Within PET-MAD-S 1.6 (machine-learned potential), orthorhombic Cd7S2Se5 (Immm) (Immm ordered phase, 43% dissimilar pairs) is found to have a configurational energy relative to the ordered Immm structure containing 48% unlike pairs of 1.040 meV/atom.